Computed values

At the r²SCAN level, MnFe3P4 (space group Pm) shows a worst-axis resistivity scaling figure of merit ρ_0 × λ of 66.9 ×10⁻¹⁶ Ω m².

At the r²SCAN level, CuZnAl₂ (space group No. 166) shows a worst-axis resistivity scaling figure of merit ρ_0 × λ of 13.9 ×10⁻¹⁶ Ω m².

At the r²SCAN level, La4Zn3 (space group R-3m) shows a worst-axis resistivity scaling figure of merit ρ_0 × λ of 18.0 ×10⁻¹⁶ Ω m².

At the r²SCAN level, EuAuP (space group No. 194) shows a worst-axis resistivity scaling figure of merit ρ_0 × λ of 123 ×10⁻¹⁶ Ω m² and a transport spin polarisation of 76 %.